## SbF$_{5}$ in C2/m
r2SCAN+D4 results
mass per unit volume: 4.27 g/cc

## LuRh3Tl2 in P-3m1
r²SCAN results
K$_{0}$: 148 GPa

## Nb$_{7}$Li$_{7}$O$_{8}$S$_{6}$ in P3
r²SCAN results
computed smallest direct gap: 1.45 eV

## AgInOCl2 in Pmmn
r²SCAN results
average volume per atom: 20.9 Å3/atom

## SnBrCl in R$\bar{3}$
r2SCAN+rVV10 results
E$_{f}$: -0.97 eV atom⁻¹

## Pb$_{3}$P$_{2}$O$_{8}$ in C2/m
r2SCAN+rVV10 results
mass per unit volume: 6.97 g/cc
decomposition energy (negative if stable): 33 meV per atom
cohesive energy E$_{c}$: 5.09 eV atom⁻¹
expt.: Pb3P2O8 (low-temperature monoclinic, C2/c): density = 7.38 g/cm³ (single crystal, directly measured density)

## RuHfGe in Pnma, NSP calculation
r²SCAN results
mass per unit volume: 11.87 g/cc
cohesive energy E$_{c}$: 6.27 eV atom⁻¹
total DOS at the Fermi energy: 0.20 per eV per atom

## Bi$_{2}$Te$_{3}$ in Fddd
PBE results
computed smallest direct gap: 0.25 eV
expt.: Bi2Te3 (R-3m): smallest direct gap = 0.18 eV

## W$_{2}$ZrO$_{8}$ in P$\bar{3}$m1
r²SCAN results
E$_{f}$: -2.65 eV atom⁻¹

## MoTl$_{2}$NaF$_{6}$ in Fm$\bar{3}$m
PBE results
computed smallest direct gap: 1.03 eV

## BiCaO$_{2}$I in Cmcm
G0W0 from r2SCAN (with r2SCAN's spin-orbit coupling added) results
computed minimum direct band gap (G0W0+SOC): 4.62 eV
computed energy difference between the lowest direct and fundamental quasiparticle gaps (G₀W₀ including spin–orbit coupling): 0.39 eV

## MnO in P-6m2
HSE06 results
HSE06-calculated average altermagnetic (AM) splitting of opposite-spin bands: 0.000 eV

## UThSb$_{2}$As$_{2}$ in I4mm
r2SCAN+rVV10 results
maximum on-site magnetic moment: 2.00 μB
magnitude of the spin polarisation of the Fermi-level density of states: 30 %

## Ar$_{2}$LuInF$_{6}$ in Fm$\bar{3}$m
r²SCAN results
E$_{f}$: -2.80 eV atom⁻¹

## monoclinic AsAu<sub>2</sub>NaP<sub>2</sub> in C2/c, no. 15
r2SCAN+rVV10 results
net magnetic moment μ: 0.00 Bohr magnetons per atom

## Mo$_{3}$Ni$_{2}$K$_{8}$O$_{16}$ in C2
r²SCAN results
E$_{f}$: -1.98 eV atom⁻¹

## Co$_{2}$NiTeO$_{6}$ in R3
r2SCAN+U results
maximum on-site magnetic moment: 2.59 μB
magnetisation μ$_{0M}$: 0.00 T
energy by which FM order is favored over the best competing order: -9 meV per magnetic atom

## Cs2AgCl4 in Cmmm
HSEsol results
computed smallest direct gap: 0.55 eV
mass per unit volume: 3.87 g/cc
decomposition energy (negative if stable): 10 meV per atom

## CuPbIO$_{6}$ in P312
r²SCAN results
average volume per atom: 13.8 Å3/atom

## NiMnO$_{6}$H$_{6}$ in P1
r2SCAN+U+rVV10 results
mass per unit volume: 3.68 g/cc
decomposition energy (negative if stable): 10 meV per atom

## MnGeF$_{8}$ in C2/c
r2SCAN+U results
computed energy gap E$_{g}$ of the lithium-filled host: 2.85 eV

## PdIr$_{3}$Co$_{2}$Fe$_{2}$ in R3m
r²SCAN results
net magnetic moment μ: 1.78 Bohr magnetons per atom

## Al$_{6}$Ni$_{5}$Si$_{4}$ in I4/mmm
r²SCAN results
computed electronic band gap: 0.00 eV

## Ta4C2PCl in P-3m1
r2SCAN+rVV10 results
mass per unit volume: 11.74 g/cc
cohesive energy E$_{c}$: 7.60 eV atom⁻¹
total DOS at the Fermi energy: 0.361 per eV per atom